Simulation summary

According to DFT (r2SCAN), La$_{2}$Y$_{3}$LuO$_{9}$ (P3m1, trigonal) has a hole mass (harmonic mean over directions) of 8.496 m_e.
According to SCAN, SeO$_{2}$ (P2$_{1}$2$_{1}$2$_{1}$, orthorhombic) (shear strain of +2.4% between the [100] and [001] directions) has a hole mass (harmonic mean over directions) of 8.367 m_e.
At the r2SCAN+D3(BJ) level, C12H10Cl2HgN2O4 (P-1) (at 1.5 GPa) (remark: doubtful) shows a hole mass (harmonic mean over directions) of 1.847 m_e.
At the DFT (r2SCAN) level, CsRbNaYCl6 (F-43m) (remark: doubtful) shows a hole mass (harmonic mean over directions) of 1.796 m_e.